[r2SCAN meta-GGA] triclinic Gd2B4O9 (space group P-1): bulk modulus B_0 = 159 GPa
[r²SCAN+rVV10] orthorhombic intermetallic La3RhBi (space group Pnma): shear modulus μ = 24 GPa, Young modulus = 62 GPa
[r2SCAN meta-GGA] rhombohedral Ca2Zr7O16 (calcium zirconium oxide) (space group R-3): shear modulus μ = 92 GPa, Young modulus = 237 GPa
[r2SCAN meta-GGA] tetragonal intermetallic Nb7Pt (space group P4/mmm): net magnetic moment μ = 0.00 μ_B/atom
[HSE06 hybrid DFT] orthorhombic CaCl2 (space group Pnnm): calculated smallest direct band-gap energy E_g,dir = 7.03 eV [experiment: band gap 10.5 eV (single crystal, XPS and quantum yield)]
[r²SCAN+rVV10] monoclinic AlGa2AsSe3 (space group Cm): mean atomic volume = 23.8 Å³/atom
[r²SCANh] monoclinic LaLu6In5O18 (lanthanum lutetium indium oxide) (space group Cm): enthalpy of formation = -2.95 eV/atom
[r2SCAN meta-GGA] orthorhombic Ba4Ru3O10 (barium ruthenium oxide) (space group Cmce): net magnetic moment μ = 0.00 μ_B/atom
[r2SCAN meta-GGA] MgZnSe2 (space group Pmn21): density = 4.20 g cm⁻³, energy above the convex hull of competing phases = 14 meV atom⁻¹, cohesive energy (E_coh) = 3.21 eV/atom
[HSE06 hybrid DFT] orthorhombic La2SiP (space group Cmcm): net magnetic moment μ = 0.00 μ_B/atom
[r2SCAN meta-GGA] Sc2Ni2Si (space group Immm): shear modulus μ = 47 GPa, Young modulus = 126 GPa
[r2SCAN meta-GGA] monoclinic Ca2YBiO6 (calcium yttrium bismuth oxide) (space group P21/c): bulk modulus B_0 = 134 GPa